compound  space group  functional  average electron effective mass [m_0]
Na5Cl4Br  I4/mmm, tetragonal  r2SCAN  0.39